Calculated properties

TiCl2F [Immm] by r²SCAN+U+rVV10 => V/N 20.3 A^3/atom
Nb4NiGe [I422] by r2SCAN => V/N 16.3 A^3/atom
Fe5Co [Cmmm] by r2SCAN => V/N 11.6 A^3/atom
stannic sulfide [P42/nmc] by r²SCAN+rVV10 => V/N 25.8 A^3/atom